Computed values

vanadium disilicide (VSi₂) [Cmcm], in the TiSi₂ lattice by PBEsol+DMFT => largest paramagnetic-state d-shell local moment at long times 0.272 μ_B, largest instantaneous d-electron local moment 1.864 μ_B, quasiparticle mass enhancement 1/Z 1.263
Ba2RuAlO6 [Fm-3m], +3% shear strain between [110] and [001] by PBEsol+DMFT (remark: not the ground state) => largest paramagnetic-state d-shell local moment at long times 2.297 μ_B, largest instantaneous d-electron local moment 2.624 μ_B
MnPtO4 [I41md] by PBEsol+DMFT => largest paramagnetic-state d-shell local moment at long times 2.941 μ_B, largest instantaneous d-electron local moment 3.135 μ_B
D019 Ni₃In by PBEsol+DMFT => largest paramagnetic-state d-shell local moment at long times 0.184 μ_B, largest instantaneous d-electron local moment 1.003 μ_B, quasiparticle mass enhancement 1/Z 1.869